According to v2-sregTM, WNbO4 (No. 109) has a near-Fermi-level density of states (DOS, window half-width ≈ 0.4 eV) of 0.326 states/eV per atom.
According to optB88-vdW, Ni5CuGe2 (Pbam) has a near-Fermi-level density of states (DOS, window half-width ≈ 0.4 eV) of 0.503 states/eV per atom.